Computed values

Calculations on an Al-on-Ge substitution (Al<sub>Ge</sub>) (site 2 of 7) in SnGe<sub>6</sub> [Imm2] (1 out of 24) with LDA (remark: doubtful: it includes the strain energy of another functional's geometry) yield a ΔE<sub>sub</sub> of 0.16 eV.